PBEsol predicts that Ti_Mo (site 3 of 4) in Mo13Nb3 (space group Pm-3m, cubic) (1 in 26) (remark: doubtful) has a substitutional energy of -0.39 eV.
PBEsol gives Nb_Ta in Ir2Si2TaZr (space group P21/m, monoclinic) (1 in 4) a substitutional energy of -0.18 eV.
r2SCAN gives H_O in zircon-type LuO4V (space group I41/amd, tetragonal) (1 in 24) a substitutional energy of 4.72 eV.
HSE06 gives Cu_Pd in Ag2BaGa4Pd (space group R-3m, rhombohedral) (1 in 4) a substitutional energy of 1.43 eV.
r2SCAN+SOC predicts that Sc_Hf in CoGe2Hf (space group P4/nmm, tetragonal) (1 in 8) has a substitutional energy of -0.26 eV.
LDA predicts that P_C in CY5 (space group R-3m, rhombohedral) (1 in 4) (remark: doubtful: it includes the strain energy of another functional's geometry) has a substitutional energy of -1.75 eV.
HSE06 gives Au substituting for Ir (site 1 of 3) in Y2Ir4NiGa3 (space group C222) (1 in 12) a substitutional energy of 0.14 eV.
rVV10 gives Ge_Sb (site 2 of 4) in Sb4SeTe5 (space group R3m, rhombohedral) (1 in 16) a substitutional energy of 0.18 eV.
PBEsol predicts that Cu_Au in Au2BaSn (space group R-3m, rhombohedral) (1 in 16) has a substitutional energy of 0.61 eV.
MACE-MPA-0+D3(BJ) (machine-learned potential) gives Ba_K in CsKMgPb (space group Ama2, orthorhombic) (1 in 8) a substitutional energy of -0.42 eV.
r2SCAN gives Au_Zn in NiP3Sr2Zn2 (space group P63/mmc, hexagonal) (1 in 12) a substitutional energy of 1.13 eV.
r2SCAN predicts that Au_Zn (site 2 of 2) in O8Ta2Zn3 (space group C2/c, monoclinic) (1 in 6) has a substitutional energy of 5.03 eV.
r2SCAN predicts that As_N (site 2 of 2) in CHf8N4 (space group R-3m, rhombohedral) (1 in 8) (remark: doubtful) has a substitutional energy of 4.12 eV.
r2SCAN gives O_N in HfNZr2 (space group R-3m, rhombohedral) (1 in 7) a substitutional energy of -1.68 eV.
HSE06 gives Al_Si (next to 3 Ge and 1 Si) in Ge3Si (space group C2, monoclinic) (1 in 6) a substitutional energy of 0.59 eV.
HSE06 gives Pb_Ag in AgCaCuY (space group F-43m, cubic) (1 in 8) (remark: doubtful) a substitutional energy of -1.06 eV.
MACE-MPA-0 (machine-learned potential) predicts that Ni_Co (site 2 of 3) in Al4Co5Ge (space group P4/mmm, tetragonal) (1 in 20) has a substitutional energy of 0.00 eV.
r2SCAN gives K_Cs in Br2Cs2I4Ta (space group C2/m, monoclinic) (1 in 8) a substitutional energy of 0.46 eV.
PBEsol gives Si_Cu (next to 4 Al and 4 Cu) in D03 AlCu3 (1 in 24) a substitutional energy of 0.63 eV.
r2SCAN gives Pb_Ag (next to 8 Ag and 4 Ga) in Ag6GaSn (space group P4/mmm, tetragonal) (1 in 24) (remark: doubtful) a substitutional energy of 0.75 eV.
r2SCAN predicts that Mn_Hf (site 2 of 2) in Hf3Ru4Ta (space group P4/mmm, tetragonal) (1 in 12) (remark: doubtful) has a substitutional energy of 0.48 eV.
TM predicts that Te_Sb (site 4 of 4) in AlIn3Sb4 (space group R3m, rhombohedral) (1 in 16) (remark: doubtful: it includes the strain energy of another functional's geometry) has a substitutional energy of 0.13 eV.
r2SCAN predicts that Al_Zn in Au2Ba3P4Zn2 (space group P-3m1, trigonal) (1 in 8) has a substitutional energy of -0.01 eV.
PET-OMAD-S (machine-learned potential) predicts that Ga_Al in perovskite AlCTi3 (1 in 8) has a substitutional energy of -0.21 eV.
PET-OMat-S (machine-learned potential) predicts that Si_In in L12 In3U (1 in 24) has a substitutional energy of 0.24 eV.
r2SCAN+rVV10 predicts that Pd_Pt (next to 12 Pt) in CuPt7 (space group Fm-3m, cubic) (1 in 28) has a substitutional energy of 0.01 eV.
SevenNet-0 (machine-learned potential) gives Au_Fe (next to 8 Fe) in D03 Fe3Ge (1 in 24) a substitutional energy of 1.61 eV.
MACE-MPA-0 (machine-learned potential) predicts that Na_Zr (13-fold site) in CoSn2Zr6 (space group P-62m, hexagonal) (1 in 18) has a substitutional energy of 1.73 eV.
r2SCAN+SOC gives I_Se in Cu3SbSe4 (space group P-43m, cubic) (1 in 16) (remark: doubtful: it includes the strain energy of another functional's geometry) a substitutional energy of 0.32 eV.
PET-OMat-S (machine-learned potential) gives Ru substituting for Fe in Fe2Co3Ni3 (space group P-1) (1 in 8) a substitutional energy of 0.50 eV.
PET-OMat-S (machine-learned potential) predicts that Ir substituting for Si in Fe3Si (space group Fm-3m) (1 in 8) has a substitutional energy of 1.65 eV.
HSE06 gives Mn_Fe in FeV3 (space group Pm-3n, cubic) (1 in 8) a substitutional energy of 0.73 eV.